a-Ti₀.₅₀(Si,Ge)0.50/Si₀.₅Ge₀.₅ contact sample no. 3 with Ga_Ge at film site no. 13 (8 Ti + 1 Si coordination) | r2SCAN (VASP, relaxed) | segregation energy from the bulk: -0.12 eV | shift of the electron barrier: 0.000 eV | volume added by the dopant: 0.391 Å³
P-on-Si substitution with 6 Ti and 2 Si neighbours in the film of the a-Ti₀.₅₀Si₀.₅₀-on-Si contact (site 1, sample 11) | HSE06 with spin–orbit coupling | segregation energy from the bulk: -0.95 eV | shift of the electron barrier: -0.024 eV
silicon contacted by amorphous Ti₀.₅₀Si₀.₅₀ (sample 14) with Sb in place of Si at site 1 of plane 2 (4 neighboring Si atoms) | DFT-r2SCAN | volume added by the dopant: 6.23 Å³ | energy left once the dopant is taken out: 0.00033 eV | volume change left once the dopant is taken out, in size: 0.0089 Å³
O adlayer on a monolayer Co film on the Cu(111) substrate | BEEF-vdW (VASP, free layers: 2, k points: 12, layers: 4) | O adsorption energy at 1/4 ML: -2.75 eV | upright O vibration at 1/4 ML: 436 cm⁻¹
Ru (10-14) grain boundary (structure 2) with C at interstitial site 2 | r2SCAN (CP2K, on a learned potential's structure, mesh ang: 28, transmission mesh ang: 130) | specific resistance: 0.473 fΩ m²
cobalt Σ11(113) boundary hosting oxygen in interstitial void no. 1 | DFT-r2SCAN | segregation energy per defect: -0.57 eV | boundary energy: -0.34 J/m² | excess volume: 0.622 Å
P diffusion step in oxygen-deficient amorphous SiO₂ (one O vacancy, system charge +1, path Si³⁺→O→Si⁴⁺, across #4, Si-O-Si = 119°) | DFT-HSE06 | formation energy relative to the atom in crystalline Si and a host with the same charge: 0.75 eV | energy change in the hop: 0.430 eV | migration barrier: 1.11 eV
B-doped a-Ti₀.₅₀(Si,Ge)0.50/Si₀.₅Ge₀.₅ contact (sample 3, dopant on Ge site 3 in plane 4, with 3 Ge and 1 Si neighbors) | HSE06 (our DFT code, unrelaxed) | segregation energy from the bulk: -0.27 eV | shift of the electron barrier: 0.740 eV
oxygen adlayer formed by 10 langmuirs of O₂ at 450 K on Rh(111) strained by -2% | the mean of r2SCAN and BEEF-vdW | adsorption energy of the last O atoms: -1.26 eV | mean O adsorption energy: -1.76 eV
P for Si in plane 2 (site 4, with 4 Si as neighbours) at a contact of amorphous Pt0.50Si0.50 on Si, sample 2 | a tunnelling model on HSE06 with spin–orbit coupling | log10 of the contact resistivity in Ω cm²: -8.95
H₂(H₃SiO)Si-OSiF₃ molecule | CCSD(T) (Psi4, basis: def2-TZVPD) | reaction energy with a CF radical: -1.030 eV
Sn_Si at the a-Ti₀.₆₂Si₀.₃₈/Si contact (sample 2, plane 1, site 1, neighbours: 2 Ti, 5 Si) | DFT-r2SCAN | volume added by the dopant: 16.5 Å³ | energy left once the dopant is taken out: 0.00056 eV | volume change left once the dopant is taken out, in size: 0.0042 Å³
B in a void of the film (site 2, with 3 Hf and 5 Si as neighbours) at a contact of amorphous Hf0.50Si0.50 on Si, sample 3 | HSE06 with spin–orbit coupling | segregation energy from the bulk: -0.1 eV | shift of the electron barrier: 0.038 eV
the insertion of Al(SH) into H3Ge-GeH3 | CCSD(T) at the basis limit | insertion barrier: 99.86 kJ/mol | reaction energy: -113.37 kJ/mol
As for Si in plane 5 (site 8, with 4 Si as neighbours) at a contact of amorphous Ti0.50Si0.50 on Si, wide sample 1 | DFT-r2SCAN | volume added by the dopant: -0.310 Å³ | energy left once the dopant is taken out: 0.00042 eV | volume change left once the dopant is taken out, in size: 0.26 Å³
Σ = 11 (113) boundary in rhodium containing one C interstitial at position 1 and one H interstitial at position 2 | DFT-r2SCAN | excess volume: 0.692 Å | specific resistance: 0.511 fΩ m²
substitutional As on Si site 3 (1 Ti, 2 Ge and 2 Si neighbors) in plane 2 of the amorphous Ti₀.₆₂(Si,Ge)0.38/Si₀.₅Ge₀.₅ interface (sample 2) | r2SCAN (VASP, unrelaxed, k points: 2) | segregation energy from the bulk: -0.55 eV | shift of the electron barrier: -0.226 eV
Σ9(114) interface in a bicrystal of molybdenum | r2SCAN (VASP, on a learned potential's structure, cutoff ev: 450, mesh ang: 45, semicore: True) | boundary energy: 2.133 J/m²
O-covered Ta(110) prepared by dosing 30 L of O₂ at 400 K | the mean of r2SCAN and BEEF-vdW (remark: a saddle wasn't confirmed) | adsorption energy of the last O atoms: -4.08 eV | mean O adsorption energy: -4.72 eV
Σ19(331) grain boundary in Cu (structure 2) with O at interstitial site 2 | DFT-r2SCAN | segregation energy per defect: -0.94 eV | boundary energy: 0.58 J/m² | excess volume: 0.599 Å | specific resistance: 0.678 fΩ m²
reaction in which AlH inserts into the bond between H₃Si and OCH₃ | MP2 (PySCF) | binding energy of the complex: 53.61 kJ/mol
Mo Σ3(110) twist GB with O_i at site 1 | r2SCAN (our DFT code, on a learned potential's structure, cutoff ev: 650, mesh ang: 32) | segregation energy per defect: -1.54 eV
oxygen on a monolayer of Pd on Ru(0001), after 30 L of O2 at 200 K | kinetic Monte Carlo on r2SCAN (VASP) | oxygen coverage: 0.00 ML
carbon moving between two NH-substituted O sites by way of Si⁴⁺ at the -3.1%-strained interface between Si(001) and SiO₂ (model A, Si–O–Si angles of 126° and 162° around site 4) | HSE06 (VASP, on relaxed structures, arrangements: 3, test path: True) | migration barrier: 2.97 eV